Simulation summary

With r2SCAN, we obtain for a hydrogen interstitial defect (H$_\text{i}$) in orthorhombic LiSi$_2$N$_3$ (#36) a binding energy of one added H atom of -2.94 eV, a volume that one added H atom takes up of 2.6 Å³ and a change of the cell's net moment with one H atom added of 1 μB. With r2SCAN, we obtain for a hydrogen interstitial defect (H$_\text{i}$) in orthorhombic ScNiB$_4$ (#55) a binding energy of one added H atom of -1.10 eV, a volume that one added H atom takes up of 2.2 Å³ and a change of the cell's net moment with one H atom added of 0.00 μB.